According to HSE, the (100) facet of ZrAu2 (I4/mmm, no. 139) (5.3 Å thick) (remark: doubtful: it includes the strain energy of another functional's geometry) has a surface energy of 1.84 J/m².
According to GGA-PBEsol, Ra2Sr4NiPdO10 (C2/m, no. 12) has a volume of 14.9 Å³ per atom.
At the DFT-LDA level, a calcium-on-magnesium substitution (site 2 of 2) in Mg2ZnWO6 (R3, no. 146) (1-in-8 replacement) (remark: doubtful: it includes the strain energy of another functional's geometry) shows a substitution energy of -0.58 eV.
At the r²SCAN level, Co2Si (Pnma, no. 62) shows a density of states within about 0.4 eV of the Fermi level of 0.672 states/eV per atom, a spin polarisation near the Fermi level of -29.86 % and a largest spin moment on one atom of 1.009 μB.